Computed values

Q: What does HSE06@PBE give for KAsF$_{6}$ (space group R$\bar{3}$)?
A: The calculated band gap is 8.07 eV.

Task: estimate the PET-OMat-S+D3(BJ) (machine-learned potential) result for MoWS$_{2}$Te$_{2}$ (space group P3m1) ([1$\bar{1}$00], [0001] shear strain component = +4.5%).
Answer: strain energy per atom 2.379 meV atom⁻¹ and τ$_{shear}$ 0.774 GPa

Task: estimate the r2SCAN result for ZrRuN2 (space group R-3m) (+2.4% shear strain between [0001] and [1-100]) (remark: without LO-TO splitting).
Answer: highest optical phonon frequency at Γ 620 cm⁻¹

Task: estimate the r2SCAN result for a sheet of HfPtS2Se2.
Answer: m$_{e}$* 0.39 m_0

Q: What does PBE+D3(BJ) give for 2H-PbI$_{2}$?
A: The ε(0) is 16.6.
Experiment gives it a static permittivity of 20.8 (at 0.5-1 MHz).

Q: What does r2SCAN give for LiNa$_{5}$Te$_{6}$ (space group P$\bar{6}$2m)?
A: The D(E) averaged from about 0.4 eV below to about 0.4 eV above E$_{F}$ is 0.345 states/eV per atom.

Task: estimate the PBEsol result for GaScP$_{2}$ (space group P3m1).
Answer: formation energy -0.61 eV atom⁻¹

Task: estimate the PBE result for ordered In$_{0.75}$Ga$_{0.25}$Sb (space group Cm).
Answer: density 5.368 g/cm3, average nearest-neighbor distance ⟨d$_{NN}$⟩ 2.786 Å, a-axis lattice constant 17.12 Å, b 4.609 Å, length of lattice vector c 7.975 Å and β (conventional cell) 117.7 degrees

Task: estimate the PET-OMAD-S (machine-learned potential) result for WTiZrSi$_{6}$ (space group P2) (-0.75% (001) biaxial strain).
Answer: strain energy per atom 1.929 meV atom⁻¹ and mean in-plane normal stress in the tension-positive convention -2.868 GPa

Q: What does rVV10 give for MoWSTe$_{3}$ (space group P3m1) (under uniaxial strain of -2.4% in the [1$\bar{1}$00] direction) (remark: without LO-TO splitting)?
A: The highest optical phonon frequency at Γ is 380 cm⁻¹.

Task: estimate the MEAM (force field) result for NiCoFe$_{3}$ (space group Fmm2) (remark: without LO-TO splitting).
Answer: highest optical phonon frequency at Γ 294 cm⁻¹

Q: What does r²SCAN+rVV10 give for Mo$_{3}$WS$_{6}$Se$_{2}$ (space group Cm) (at 4 gigapascals)?
A: The harmonic average of the effective mass of holes over crystal directions is 0.651 m_0.

Task: estimate the SevenNet-0 (machine-learned potential) result for NiCoFe$_{2}$ (space group Pmmm).
Answer: volume per atom 11.4 A^3/atom

Task: estimate the HSE06@PBE result for Zn2PI (space group P3m1).
Answer: calculated minimum direct band gap 1.774 eV

Q: What does PBEsol give for InPS$_{4}$ (space group I$\bar{4}$) (+0.75% (100) biaxial strain)?
A: The ε(0) is 9.5.

Q: What does PBE+U give for MnV$_{7}$O$_{12}$F$_{4}$ (space group Amm2)?
A: The volume per atom is 11.3 A^3/atom.